Computed values

formula  space group  system  method  remark  result
CdHg5S6  Pm, #6  -0.75% isotropic strain within the (001) plane  DFT-PBE  -  maximum first-shell Hg–neighbour separation r_max 2.590 angstrom; ε_zz (z normal to the (001) plane) 0.638 %
ordered Hg0.375Zn0.625S  Pm, #6  uniaxial strain ε = +3% along [010]  DFT (LDA)  -  maximum first-shell Hg–neighbour separation r_max 2.519 angstrom; strain averaged over the two transverse directions -0.999 %
ordered Cd0.875Hg0.125S  Cm, #8  +2% isotropic strain within the (010) plane  DFT-PBEsol  -  maximum first-shell Hg–neighbour separation r_max 2.565 angstrom; ε_zz (z normal to the (010) plane) -2.188 %
Li2HgGeO4  C2221, #20  -  DFT-PBEsol  -  maximum first-shell Hg–neighbour separation r_max 2.292 angstrom
Hg2CdTe3  C2, #5  +2.4% isotropic strain within the (001) plane  DFT-PBE  -  maximum first-shell Hg–neighbour separation r_max 2.726 angstrom; ε_zz (z normal to the (001) plane) -1.323 %
MgCdHg2Te4  Pmm2, #25  -  DFT (r2SCAN)  -  maximum first-shell Hg–neighbour separation r_max 2.854 angstrom
Cd2Hg2STe3  Pm  +2.4% biaxial strain in the (100) plane  DFT-PBEsol  -  maximum first-shell Hg–neighbour separation r_max 2.870 angstrom; ε_zz (z normal to the (100) plane) -3.596 %
BaHg2Si2Se7  Pc, #7  +3% isotropic strain within the (001) plane  DFT-PBEsol  doubtful  maximum first-shell Hg–neighbour separation r_max 2.700 angstrom